DFT results

* PtSrS$_2$ [Cmcm]: HSE06 calculated E$_{gap}$ 1.25 eV